DFT results

Within rev-vdW-DF2, SiH3N(C(CH3)(NCH3))(CH3) adsorbed on Ru(10-15) is found to have a d_min(N–Ru), adsorbate N to surface Ru of 2.09 Å, a d_min(C–Ru), adsorbate C to surface Ru of 2.12 Å, a d_min(Si–Ru), adsorbate Si to surface Ru of 2.38 Å, a d_min(H–Ru), adsorbate H to surface Ru of 1.69 Å, a length of the longest C-N bond within the adsorbed species of 1.48 Å and an adsorbate C–C bond length of 1.51 Å.